First-principles data

Calculations on BaCuSeO6 in No. 149 with r2SCAN yield a D(E) averaged from about 0.2 eV below to about 0.2 eV above EF of 0.522 states/eV per atom.
With vdW-DF2, we obtain for the potassium praseodymium sulfide KPrS2 in No. 166 (+1.6% biaxial strain in (0001), no Poisson relaxation) a magnetization M of 0.50 μB/atom.
Calculations on intermetallic BaSrMg2In6 in No. 21 (-4.5% biaxial strain in (001), no Poisson relaxation) with r2SCAN yield a D(E) averaged from about 0.2 eV below to about 0.2 eV above EF of 0.278 states/eV per atom, an E_strain of 42.92 meV/atom and a mean in-plane stress (negative in compression) of -5.974 GPa.
Calculations on intermetallic CrIn in No. 227 with r2SCAN yield a magnetization M of 0.00 μB/atom.
Calculations on C5H10N2Te2 in No. 15 (at 4 GPa) with r²SCAN+D4 (remark: doubtful: the cell isn't fully relaxed) yield a cell volume per atom of 9.0 Å³/atom.
With PET-OMat-S (machine-learned potential), we obtain for intermetallic Ta5V4Co in No. 123 an isotropic shear modulus μ (Hill approximation) of 38.50 GPa, a Young's modulus (Voigt–Reuss–Hill average) of 107.8 GPa, an elastic stiffness constant C11 of 242.5 GPa, an elastic stiffness constant C12 of 160.7 GPa, an elastic stiffness constant C13 of 143.7 GPa and an elastic stiffness constant C33 of 249.7 GPa.
Calculations on PbSe in P63mc with M06-SX yield a theoretical smallest valence-to-conduction band gap at the same k-point of 0.405 eV. Experiment gives PbSe (rocksalt, Fm-3m) a smallest direct gap of 0.29 eV (300 K, direct).
With PBEsol, we obtain for intermetallic Mg3Pd4Hg2 in No. 164 a lowest optical-branch frequency at the BZ center (negative for an imaginary mode) of 41.98 cm^-1.